DFT results

- aqueous etch step in which OH⁻ breaks the Si-O bond of the Si(CH2Cl)(CH3)2-OSiH3 cluster (a model for a silylated oxide or low-k layer), with 3 extra explicit water molecules and 1 M etchant, via an associative route: PBE0-D3(BJ)/SMD//B3LYP-D4 (remark: this method missed its lab check) complexation free energy at 25 °C (reactant complex minus separated reactants) 30.7 kJ mol⁻¹, ΔG_TS1 relative to the sum of the isolated reactants (Si–O bond making, T = 25 °C) 70.9 kJ mol⁻¹, Gibbs free energy change for forming the intermediate adduct from the separated reactants at 25 °C 59.9 kJ mol⁻¹, G_rel(TS2) at 25 °C (Si–O bond rupture, isolated reactants = 0) 65.8 kJ mol⁻¹, Gibbs free energy of the product complex relative to the separated reactants at 25 °C -0.7 kJ mol⁻¹
- (0001) surface of β-Si3N4 bearing 6.0 NH2 and 6.0 NH per square nanometer, band of the symmetric N-H stretch of NH2 bonded to Si (one mode per cell) at the reacting site after the step N-HfCl(NH2)2* + NH3 → N-Hf(NH2)3* + HCl (earlier: HfCl4 binds at N-H and loses Cl as HCl, then NH3 replaces the grafted group's Cl with NH2, releasing HCl (twice)), simulation cell of 1.5 nm²: PBEsol (remark: not checked against measurements; the product may have lower forms; rough, from few k-points) per-cell infrared absorption intensity summed over x and y in the surface plane 56 km/mol